Simulation summary

Crystal	Space group	Case	Method	Mean lattice thermal conductivity in grains of 20 nm at 300 K by the Boltzmann equation in a learned potential [W/(m K)]
rhombohedral Lu3ScO6	R-3	temperature: 300, grain: 20	Boltzmann equation in PET-MAD, on a structure that the potential relaxed and DFT didn't	2.85
GaSe	P63mc	temperature: 300, grain: 20	Boltzmann equation in PET-MAD, on a structure that the potential relaxed and DFT didn't	3.45
MgRh2Ge2O8	Imm2	temperature: 300, grain: 20	Boltzmann equation in PET-OMat, on a structure that the potential relaxed and DFT didn't	4.35
ZnGa2Te4	I-4	temperature: 300, grain: 20	Boltzmann equation in PET-MAD, on a structure that the potential relaxed and DFT didn't	1.45
orthorhombic stannic oxide (SnO2)	Pbcn	temperature: 300, grain: 20	Boltzmann equation in PET-MAD, on a structure that the potential relaxed and DFT didn't	7.61
InSb	F-43m	temperature: 300, grain: 20	Boltzmann equation in PET-MAD, on a structure that the potential relaxed and DFT didn't	2.48
orthorhombic Sr4N2Se	Pnma	temperature: 300, grain: 20	Boltzmann equation in PET-MAD, on a structure that the potential relaxed and DFT didn't	1.31
tetragonal yttrium orthovanadate (YVO4)	I41/amd	temperature: 300, grain: 20	Boltzmann equation in PET-MAD, on a structure that the potential relaxed and DFT didn't	4.41
orthorhombic Mg3MoN4	Pmn21	temperature: 300, grain: 20	Boltzmann equation in PET-MAD, on a structure that the potential relaxed and DFT didn't	8.42
monoclinic Y2O2(O2)	C2/m	temperature: 300, grain: 20	Boltzmann equation in PET-MAD, on a structure that the potential relaxed and DFT didn't	6.60
Lu2O3	C2/m	temperature: 300, grain: 20	Boltzmann equation in PET-MAD, on a structure that the potential relaxed and DFT didn't	2.29
monoclinic AgZnInTe3	Cm	temperature: 300, grain: 20	Boltzmann equation in PET-MAD, on a structure that the potential relaxed and DFT didn't	0.887